Calculated properties

Crystal & Space group & Functional & Result \\
\hline
C23H28NO3P & P1 & HSE06 hybrid DFT & calculated minimum vertical gap between the valence and conduction bands 4.46 eV; calculated SOC-corrected band gap 4.38 eV \\
NaErP4O12 & P2_1/c & r2SCAN meta-GGA & average volume per atom 12.4 Å³/atom \\
YScNi2Si4 & Amm2 & r2SCAN meta-GGA & Ni–Si nearest-neighbor distance 2.18 Å; Sc–Si nearest-neighbor distance 2.93 Å; Y–Si nearest-neighbor distance 2.96 Å \\
LaMgCu10 & Pmmm & r2SCAN meta-GGA & average volume per atom 14.5 Å³/atom \\
Rh4IrIn5 & P4/mmm & r2SCAN meta-GGA & intraband plasma frequency 5.16 eV; root-mean-square Fermi velocity 7.62 ×10⁵ m/s; ρ_0 × λ 15.3 ×10⁻¹⁶ Ω m²; lowest plasma frequency ω_p 4.74 eV; maximum plasma frequency 5.90 eV; ρ_0λ along the best axis 10.4 ×10⁻¹⁶ Ω m² \\
K4Pa3SnO12 & Im-3m & r2SCAN meta-GGA & heat of formation -2.88 eV/atom \\
K3Ag3CdBr8 & R-3m & HSE06 hybrid DFT & calculated E_g 3.55 eV \\
SrCa8As6 & R-3 & r²SCAN+rVV10 & shear modulus of elasticity 21.6 GPa; Young's modulus 55.2 GPa; Poisson coefficient 0.28; calculated density 3.30 g/cm^3; incompressibility K 38.3 GPa; universal anisotropy index A^U 1.7 \\
Cs2K3TlCl6 & C2/m & r²SCAN+rVV10 & formation energy relative to the convex hull 32 meV per atom; atomization energy per atom 3.31 eV/atom; calculated density 3.25 g/cm^3; formation energy per atom including spin-orbit coupling -2.080 eV/atom \\
CaPdAu5 & I-4m2 & r2SCAN meta-GGA & DOS(E_F) (with SOC) 0.31 per eV per atom \\
BaPd4Ag2 & I4/mmm & r2SCAN meta-GGA & Pd quadrupolar coupling constant C_Q (absolute value) 89.8 MHz; frequency of the uppermost Pd NQR line 24.2 MHz; V_zz(Ag) -1.52 ×10²¹ V/m²; EFG asymmetry parameter η at the Ag site 0.00 \\
SrBiAlS4 & P2_1/m & r²SCAN+rVV10 & VB1–VB2 splitting 0.16 eV \\
Ra2NpS4 & Pbam & r²SCAN+rVV10 & net magnetization 0.43 μB/atom \\
BaPuV2O8 & C2/m & r²SCAN+U & V_zz(Ba) -14.7 ×10²¹ V/m²; EFG asymmetry parameter η at the Ba site 0.25; Ba quadrupolar coupling constant C_Q (absolute value) 84.0 MHz; frequency of the uppermost Ba NQR line 42.4 MHz; V_zz(V) 2.51 ×10²¹ V/m²; EFG asymmetry parameter η at the V site 0.78 \\
NaEuW2O8 & I-4 & r2SCAN meta-GGA & W–O nearest-neighbor distance 1.79 Å; Eu–O nearest-neighbor distance 2.41 Å; Na–O nearest-neighbor distance 2.46 Å \\
Ca2NpO5 & Cmcm & r2SCAN meta-GGA & net magnetization 0.00 μB/atom \\